Simulation summary

rev-vdW-DF2 run on AlH3* on Al/Sc-terminated Al3Sc(111) (remark: this method missed its lab check on binding energies; some starts fell apart, so it may be short-lived) finished: ΔG of adsorption at 200 °C and a pressure of 10 Pa, harmonic adsorbate model = -0.76 eV, ΔG of adsorption at 300 °C and a pressure of 10 Pa, harmonic adsorbate model = -0.52 eV, ΔG of adsorption at 400 °C and a pressure of 10 Pa, harmonic adsorbate model = -0.29 eV
optB88-vdW//rev-vdW-DF2 run on CH2NH on Si-terminated HfSi(210) (b < c < a setting) (remark: the same calculation in rev-vdW-DF2 missed its lab check on binding energies) finished: ΔG of adsorption at 200 °C and a pressure of 10 Pa, harmonic adsorbate model = -0.51 eV, ΔG of adsorption at 300 °C and a pressure of 10 Pa, harmonic adsorbate model = -0.24 eV, ΔG of adsorption at 400 °C and a pressure of 10 Pa, harmonic adsorbate model = 0.03 eV
r2SCAN+rVV10//rev-vdW-DF2 run on AlI3 on Mo(111) (remark: the same calculation in rev-vdW-DF2 missed its lab check on binding energies) finished: ΔG of adsorption at 200 °C and a pressure of 10 Pa, harmonic adsorbate model = -3.73 eV, ΔG of adsorption at 300 °C and a pressure of 10 Pa, harmonic adsorbate model = -3.46 eV, ΔG of adsorption at 400 °C and a pressure of 10 Pa, harmonic adsorbate model = -3.20 eV
rev-vdW-DF2 run on MoOBr2 adsorbed on Mo/Si-terminated tetragonal MoSi2(110) (remark: this method missed its lab check on binding energies) finished: ΔG of adsorption at 200 °C and a pressure of 10 Pa, harmonic adsorbate model = -3.29 eV, ΔG of adsorption at 300 °C and a pressure of 10 Pa, harmonic adsorbate model = -2.98 eV, ΔG of adsorption at 400 °C and a pressure of 10 Pa, harmonic adsorbate model = -2.67 eV
RPBE//rev-vdW-DF2 run on RuO4 on Ru(10-15) (remark: the same calculation in rev-vdW-DF2 missed its lab check on binding energies) finished: ΔG of adsorption at 200 °C and a pressure of 10 Pa, harmonic adsorbate model = -3.35 eV, ΔG of adsorption at 300 °C and a pressure of 10 Pa, harmonic adsorbate model = -3.08 eV, ΔG of adsorption at 400 °C and a pressure of 10 Pa, harmonic adsorbate model = -2.82 eV
rev-vdW-DF2 run on CH3CCH adsorbed on Co/Si-terminated CoSi2(110) (remark: this method missed its lab check on binding energies) finished: ΔG of adsorption at 200 °C and a pressure of 10 Pa, harmonic adsorbate model = -1.15 eV, ΔG of adsorption at 300 °C and a pressure of 10 Pa, harmonic adsorbate model = -0.88 eV, ΔG of adsorption at 400 °C and a pressure of 10 Pa, harmonic adsorbate model = -0.60 eV
r2SCAN+rVV10//rev-vdW-DF2 run on O2 on Ir(111) (remark: the same calculation in rev-vdW-DF2 missed its lab check on binding energies) finished: ΔG of adsorption at 200 °C and a pressure of 10 Pa, harmonic adsorbate model = -0.31 eV, ΔG of adsorption at 300 °C and a pressure of 10 Pa, harmonic adsorbate model = -0.06 eV, ΔG of adsorption at 400 °C and a pressure of 10 Pa, harmonic adsorbate model = 0.18 eV
r2SCAN+rVV10//rev-vdW-DF2 run on RhCl(PF3)2 on Rh(111) (remark: the same calculation in rev-vdW-DF2 missed its lab check on binding energies; the slab's lower magnetic state isn't used) finished: ΔG of adsorption at 200 °C and a pressure of 10 Pa, harmonic adsorbate model = -2.42 eV, ΔG of adsorption at 300 °C and a pressure of 10 Pa, harmonic adsorbate model = -2.13 eV, ΔG of adsorption at 400 °C and a pressure of 10 Pa, harmonic adsorbate model = -1.85 eV
r2SCAN+rVV10//rev-vdW-DF2 run on CH2CHCHCHCCH adsorbed on Al-terminated θ-CuAl2(001) (remark: the same calculation in rev-vdW-DF2 missed its lab check on binding energies) finished: ΔG of adsorption at 200 °C and a pressure of 10 Pa, harmonic adsorbate model = -2.04 eV, ΔG of adsorption at 300 °C and a pressure of 10 Pa, harmonic adsorbate model = -1.71 eV, ΔG of adsorption at 400 °C and a pressure of 10 Pa, harmonic adsorbate model = -1.39 eV
r2SCAN+rVV10//rev-vdW-DF2 run on C6H6 on W(110) (remark: the same calculation in rev-vdW-DF2 missed its lab check on binding energies) finished: ΔG of adsorption at 200 °C and a pressure of 10 Pa, harmonic adsorbate model = -1.77 eV, ΔG of adsorption at 300 °C and a pressure of 10 Pa, harmonic adsorbate model = -1.51 eV, ΔG of adsorption at 400 °C and a pressure of 10 Pa, harmonic adsorbate model = -1.25 eV
optB88-vdW//rev-vdW-DF2 run on SiH3F* on Ni/Si-terminated NiSi(111) (remark: the same calculation in rev-vdW-DF2 missed its lab check on binding energies) finished: ΔG of adsorption at 200 °C and a pressure of 10 Pa, harmonic adsorbate model = 0.72 eV, ΔG of adsorption at 300 °C and a pressure of 10 Pa, harmonic adsorbate model = 0.92 eV, ΔG of adsorption at 400 °C and a pressure of 10 Pa, harmonic adsorbate model = 1.13 eV
r2SCAN+rVV10//rev-vdW-DF2 run on PF3 adsorbed on Si-terminated PtSi(011) (axes b < a < c) (remark: the same calculation in rev-vdW-DF2 missed its lab check on binding energies) finished: ΔG of adsorption at 200 °C and a pressure of 10 Pa, harmonic adsorbate model = 0.56 eV, ΔG of adsorption at 300 °C and a pressure of 10 Pa, harmonic adsorbate model = 0.81 eV, ΔG of adsorption at 400 °C and a pressure of 10 Pa, harmonic adsorbate model = 1.06 eV
rev-vdW-DF2 run on MoBr4 adsorbate on Mo3Si(110), Si-terminated (remark: this method missed its lab check on binding energies) finished: ΔG of adsorption at 200 °C and a pressure of 10 Pa, harmonic adsorbate model = -2.11 eV, ΔG of adsorption at 300 °C and a pressure of 10 Pa, harmonic adsorbate model = -1.81 eV, ΔG of adsorption at 400 °C and a pressure of 10 Pa, harmonic adsorbate model = -1.52 eV
r2SCAN+rVV10//rev-vdW-DF2 run on Hacac adsorbed on Al/Ir-terminated IrAl(110), Hacac: acetylacetone (enol) (remark: the same calculation in rev-vdW-DF2 missed its lab check on binding energies) finished: ΔG of adsorption at 200 °C and a pressure of 10 Pa, harmonic adsorbate model = -0.22 eV, ΔG of adsorption at 300 °C and a pressure of 10 Pa, harmonic adsorbate model = 0.10 eV, ΔG of adsorption at 400 °C and a pressure of 10 Pa, harmonic adsorbate model = 0.41 eV
RPBE//rev-vdW-DF2 run on CH2NH adsorbed on the N-terminated (10-11) surface of ε-TaN (remark: the same calculation in rev-vdW-DF2 missed its lab check on binding energies) finished: ΔG of adsorption at 200 °C and a pressure of 10 Pa, harmonic adsorbate model = -1.09 eV, ΔG of adsorption at 300 °C and a pressure of 10 Pa, harmonic adsorbate model = -0.81 eV, ΔG of adsorption at 400 °C and a pressure of 10 Pa, harmonic adsorbate model = -0.54 eV
rev-vdW-DF2 run on HMe-amd adsorbed on Co(0001), HMe-amd: N,N'-dimethylacetamidine (remark: this method missed its lab check on binding energies) finished: ΔG of adsorption at 200 °C and a pressure of 10 Pa, harmonic adsorbate model = -0.01 eV, ΔG of adsorption at 300 °C and a pressure of 10 Pa, harmonic adsorbate model = 0.30 eV, ΔG of adsorption at 400 °C and a pressure of 10 Pa, harmonic adsorbate model = 0.61 eV